Crystal & Symmetry & Theory & Result & lab value \\
\hline
Sr7CaTi8O24 & Pm-3m & hybrid DFT (HSE06) & high-frequency relative permittivity 5.07; refractive index 2.25; double refraction 0.000; electronic zero-frequency reflectivity R(0) 0.148; electronic polarizability αe 65.2 Å³ per formula unit & - \\
Ba2AlSbO6 & Fm-3m & DFT (r2SCAN) & high-frequency relative permittivity 4.10; ε0 − ε∞ 12.4; refractive index 2.02; double refraction 0.000; electronic zero-frequency reflectivity R(0) 0.115; electronic polarizability αe 15.4 Å³ per formula unit & - \\
Ba4SrF10 & I4/m, no. 87 & DFT (r2SCAN) & high-frequency relative permittivity 2.25; ε0 − ε∞ 5.31; refractive index 1.50; double refraction 0.000; electronic zero-frequency reflectivity R(0) 0.040; electronic polarizability αe 20.1 Å³ per formula unit & - \\
Na2Al2Si3O10·2H2O & Fdd2 & DFT (r2SCAN) & high-frequency relative permittivity 2.20; ε0 − ε∞ 2.54; refractive index 1.48; double refraction 0.012; electronic zero-frequency reflectivity R(0) 0.038; electronic polarizability αe 19.1 Å³ per formula unit & refractive index = 1.48 (natrolite, at 589 nm, single value), size of the birefringence = 0.012 (natrolite, at 589 nm, approximate) \\
RbSnIO6 & P6322 & hybrid DFT (HSE06) & high-frequency relative permittivity 2.75; refractive index 1.66; double refraction 0.210; electronic zero-frequency reflectivity R(0) 0.062; electronic polarizability αe 13.6 Å³ per formula unit & - \\
Lu2Ru2O7 & Fd-3m & PBEsol+U & high-frequency relative permittivity 7.31; ε0 − ε∞ 14.3; refractive index 2.70; double refraction 0.000; electronic zero-frequency reflectivity R(0) 0.212; electronic polarizability αe 20.4 Å³ per formula unit & - \\
Ge2TeSe & R-3m, no. 166 & hybrid DFT (HSE06) & high-frequency relative permittivity 46.5; refractive index 6.82; double refraction 0.124; electronic zero-frequency reflectivity R(0) 0.554; electronic polarizability αe 21.8 Å³ per formula unit & - \\
Li2EuGeS4 & I-42m, no. 121 & hybrid DFT (HSE06) & high-frequency relative permittivity 4.82; refractive index 2.19; double refraction 0.006; electronic zero-frequency reflectivity R(0) 0.140; electronic polarizability αe 22.0 Å³ per formula unit & - \\